[r2SCAN+rVV10] Ba4Nd2Cd3Se10 in Cmc21: Cd–Se nearest-neighbor distance = 2.54 Å, Nd–Se nearest-neighbor distance = 2.94 Å, Ba–Se nearest-neighbor distance = 3.23 Å
[r2SCAN+rVV10] MgHg4Se5 in P3m1: Mg–Se nearest-neighbor distance = 2.58 Å, Hg–Se nearest-neighbor distance = 2.65 Å
[DFT-r2SCAN] YMgZn3 in Cmcm: closest Zn–Zn contact distance = 2.53 Å, Mg–Zn nearest-neighbor distance = 2.81 Å, Y–Zn nearest-neighbor distance = 3.06 Å
[r2SCAN+U] Ba3AgFe2O9 in P-3m1: Fe–O nearest-neighbor distance = 1.91 Å, Ag–O nearest-neighbor distance = 2.12 Å, Ba–O nearest-neighbor distance = 2.81 Å